Calculated properties

antifluorite dirhodium phosphide
functional: PBEsol, quasi-harmonic to first order
direction-averaged linear CTE at 300 K from PBEsol: 7.2 ppm/K
PBEsol mean coefficient of linear thermal expansion (CLTE) between 300 and 1000 K: 7.9 ppm/K
mode-averaged Grüneisen parameter at 300 K calculated with the PBEsol functional: 2.00
thermal pressure coefficient αK_T at 300 K (PBEsol): 5.40 MPa/K

AlBBe (F-43m)
functional: PBEsol, quasi-harmonic to first order
direction-averaged linear CTE at 300 K from PBEsol: 8.9 ppm/K
PBEsol mean coefficient of linear thermal expansion (CLTE) between 300 and 1000 K: 11.7 ppm/K
mode-averaged Grüneisen parameter at 300 K calculated with the PBEsol functional: 1.34

B2 YZn (Pm-3m)
functional: PBEsol, quasi-harmonic to first order
direction-averaged linear CTE at 300 K from PBEsol: 11.7 ppm/K
PBEsol mean coefficient of linear thermal expansion (CLTE) between 300 and 1000 K: 11.9 ppm/K
mode-averaged Grüneisen parameter at 300 K calculated with the PBEsol functional: 1.22
thermal pressure coefficient αK_T at 300 K (PBEsol): 2.31 MPa/K

Ba2BiHg (Fm-3m)
functional: PBEsol, quasi-harmonic to first order
direction-averaged linear CTE at 300 K from PBEsol: 19.9 ppm/K
mode-averaged Grüneisen parameter at 300 K calculated with the PBEsol functional: 1.49
thermal pressure coefficient αK_T at 300 K (PBEsol): 1.72 MPa/K

CHf5Si3 (P63/mcm)
functional: PBEsol, quasi-harmonic to first order
direction-averaged linear CTE at 300 K from PBEsol: 7.5 ppm/K
PBEsol mean coefficient of linear thermal expansion (CLTE) between 300 and 1000 K: 8.2 ppm/K
mode-averaged Grüneisen parameter at 300 K calculated with the PBEsol functional: 1.56
thermal pressure coefficient αK_T at 300 K (PBEsol): 3.57 MPa/K

Al7Ga2 (Cmmm)
functional: PBEsol, quasi-harmonic to first order
direction-averaged linear CTE at 300 K from PBEsol: 23.2 ppm/K
mode-averaged Grüneisen parameter at 300 K calculated with the PBEsol functional: 2.16
thermal pressure coefficient αK_T at 300 K (PBEsol): 5.05 MPa/K

B6Mn2Th (Immm)
functional: PBEsol, quasi-harmonic to first order
direction-averaged linear CTE at 300 K from PBEsol: 5.1 ppm/K
PBEsol mean coefficient of linear thermal expansion (CLTE) between 300 and 1000 K: 6.9 ppm/K
mode-averaged Grüneisen parameter at 300 K calculated with the PBEsol functional: 1.28
thermal pressure coefficient αK_T at 300 K (PBEsol): 3.79 MPa/K

Al2Hf6Ir (P-62m)
functional: PBEsol, quasi-harmonic to first order
direction-averaged linear CTE at 300 K from PBEsol: 8.3 ppm/K
PBEsol mean coefficient of linear thermal expansion (CLTE) between 300 and 1000 K: 8.7 ppm/K
mode-averaged Grüneisen parameter at 300 K calculated with the PBEsol functional: 1.52
thermal pressure coefficient αK_T at 300 K (PBEsol): 3.14 MPa/K

LaNiGe (P213)
functional: PBEsol, quasi-harmonic to first order
direction-averaged linear CTE at 300 K from PBEsol: 9.0 ppm/K
PBEsol mean coefficient of linear thermal expansion (CLTE) between 300 and 1000 K: 9.4 ppm/K
mode-averaged Grüneisen parameter at 300 K calculated with the PBEsol functional: 1.27
thermal pressure coefficient αK_T at 300 K (PBEsol): 2.52 MPa/K

B6Be3Mn8 (Cmmm)
functional: PBEsol, quasi-harmonic to first order
direction-averaged linear CTE at 300 K from PBEsol: 6.6 ppm/K
PBEsol mean coefficient of linear thermal expansion (CLTE) between 300 and 1000 K: 8.1 ppm/K
mode-averaged Grüneisen parameter at 300 K calculated with the PBEsol functional: 1.16
thermal pressure coefficient αK_T at 300 K (PBEsol): 4.15 MPa/K

filled skutterudite LaOs4P12 (Im-3)
functional: PBEsol, quasi-harmonic to first order
direction-averaged linear CTE at 300 K from PBEsol: 6.0 ppm/K
PBEsol mean coefficient of linear thermal expansion (CLTE) between 300 and 1000 K: 7.0 ppm/K
mode-averaged Grüneisen parameter at 300 K calculated with the PBEsol functional: 1.46
thermal pressure coefficient αK_T at 300 K (PBEsol): 3.35 MPa/K

BiNaZn (P4/nmm)
functional: PBEsol, quasi-harmonic to first order
direction-averaged linear CTE at 300 K from PBEsol: 29.1 ppm/K
mode-averaged Grüneisen parameter at 300 K calculated with the PBEsol functional: 1.48

AlLaSi (I41md)
functional: PBEsol, quasi-harmonic to first order
direction-averaged linear CTE at 300 K from PBEsol: 10.0 ppm/K
PBEsol mean coefficient of linear thermal expansion (CLTE) between 300 and 1000 K: 10.9 ppm/K
mode-averaged Grüneisen parameter at 300 K calculated with the PBEsol functional: 1.46

Au4Hg2Tl (R-3m)
functional: PBEsol, quasi-harmonic to first order
direction-averaged linear CTE at 300 K from PBEsol: 23.1 ppm/K
mode-averaged Grüneisen parameter at 300 K calculated with the PBEsol functional: 2.88

ordered Zr0.5Ti0.5N (R-3m)
functional: PBEsol, quasi-harmonic to first order
direction-averaged linear CTE at 300 K from PBEsol: 7.2 ppm/K
PBEsol mean coefficient of linear thermal expansion (CLTE) between 300 and 1000 K: 8.6 ppm/K
mode-averaged Grüneisen parameter at 300 K calculated with the PBEsol functional: 1.90
thermal pressure coefficient αK_T at 300 K (PBEsol): 5.79 MPa/K

chromium aluminum carbide MAX phase
functional: PBEsol, quasi-harmonic to first order
direction-averaged linear CTE at 300 K from PBEsol: 7.4 ppm/K
PBEsol mean coefficient of linear thermal expansion (CLTE) between 300 and 1000 K: 8.9 ppm/K
mode-averaged Grüneisen parameter at 300 K calculated with the PBEsol functional: 1.45
thermal pressure coefficient αK_T at 300 K (PBEsol): 4.31 MPa/K
experiment: linear thermal expansion coefficient = 13 10⁻⁶/K (211 MAX phase, polycrystal, dilatometry)